CoNiCuPd in Pmm2 by DFT (PBE) -> mean Pd–neighbor distance (12 nearest neighbors) 2.631 Å
Co2 Ni2 Pd1 Pt3 in Amm2 by DFT (PBEsol) -> mean Pd–neighbor distance (12 nearest neighbors) 2.636 Å
Au2 Pd1 Pt12 in C2/m by DFT (PBE) -> mean Pd–neighbor distance (12 nearest neighbors) 2.834 Å, mean Au–neighbor distance (12 nearest neighbors) 2.838 Å
Ni1 Pd1 Pt4 Si3 in Pm by DFT (PBE) -> mean Pd–neighbor distance (12 nearest neighbors) 2.760 Å, mean Ni–neighbor distance (12 nearest neighbors) 2.652 Å